compound & space group & theory & remark & formation energy [eV/atom] \\
\hline
rhombohedral In$_{5}$P$_{2}$As$_{2}$Sb & #160 & DFT (r2SCAN) & - & -0.32 \\
B3Al4As6Sb & Imm2 & hybrid DFT (HSE06) & - & -0.15 \\
orthorhombic intermetallic CrCo$_{5}$ & #65 & DFT (r2SCAN) & doubtful: it includes the strain energy of another functional's geometry & 0.20 \\
monoclinic intermetallic Sc$_{3}$Ni$_{4}$Zn$_{2}$ & #12 & MACE-MPA-0 (machine-learned potential) & - & -0.43 \\